compound, symmetry, theory, remark, E_f [eV per atom]
Ti₄CN₂, "I4̄m2, #119", SOGGA, -, -1.45
Tl3AsSe3, R3m, r2SCAN meta-GGA, -, -0.38
BaSrPd2Zn2, P-3m1, HSE06 hybrid DFT, -, -0.61
sodium tin oxide (Na₂Sn₂O₅), "C2/m, #12", r2SCAN+D3(BJ)-ATM, doubtful: it includes the strain energy of another functional's geometry, -1.67